First-principles data

Q: What does PBE+D3(BJ) give for the point defect V<sub>Se</sub><sup>×</sup> (site 6 of 6) in InGa<sub>3</sub>TeSe<sub>3</sub> (space group P1) (32-atom supercell, referenced to the pure elements)?
A: The E<sub>form</sub> is 2.13 eV.

Task: estimate the revPBE result for Cu<sub>2</sub>As (space group P4/nmm).
Answer: electronic DOS in a window of about ±0.4 eV centered on the Fermi energy 0.315 states/eV per atom

Task: estimate the DFT (PBEsol) result for the (11-20) facet of NbWMo (space group P3m1) (4.5-Å-thick slab).
Answer: electronic DOS in a window of about ±0.2 eV centered on the Fermi energy 1.138 states/eV per atom

Q: What does DFT (PBEsol) give for the point defect V<sub>S</sub><sup>×</sup> in MgZn<sub>3</sub>S<sub>2</sub>Se<sub>2</sub> (space group Amm2) (calculated in a cell of 32 atoms)?
A: The average displacement of first-nearest-neighbor atoms away from the defect site is -0.189 Å and the maximum host-atom displacement is 0.648 Å.

Task: estimate the PBE+D3(BJ) result for a sheet of In<sub>4</sub>Se<sub>3</sub>S (space group Cm) (number of layers: 1) (remark: doubtful).
Answer: harmonic mean of the directional hole effective masses 6.268 m₀

Q: What does TPSS give for Mg<sub>3</sub>Cd<sub>2</sub>Be<sub>2</sub>ZnS<sub>8</sub> (space group P2) (remark: doubtful)?
A: The harmonic mean of the directional hole effective masses is 0.661 m₀.

Task: estimate the hybrid DFT (HSE06) result for ScGaInN<sub>3</sub> (space group Pm).
Answer: theoretical energy band gap 1.75 eV

Q: What does DFT (LDA) give for the (010) facet of InGaAs<sub>2</sub> (space group Cm) (10.5-Å-thick slab)?
A: The EA is 4.35 eV.

Task: estimate the DFT (r2SCAN) result for the (010) surface of GaAl2As3 (space group Imm2) (12.2 Å film).
Answer: specific surface energy 0.88 J/m^2

Q: What does DFT (PBE) give for Cd3SSeTe (space group P1)?
A: The theoretical HOMO-LUMO gap is 0.000 eV.

Task: estimate the DFT (PBE) result for the point defect Sb<sub>Se</sub> in a sheet of Al<sub>2</sub>SeS (on 1 of 9 sublattice sites) (remark: doubtful).
Answer: net spin magnetic moment per cell 1 μB

Task: estimate the DFT (LDA) result for the (010) facet of Cd<sub>2</sub>ZnSeTe<sub>2</sub> (space group Imm2) (4.4-Å-thick slab) (remark: doubtful: it includes the strain energy of another functional's geometry).
Answer: specific surface energy 0.34 J/m^2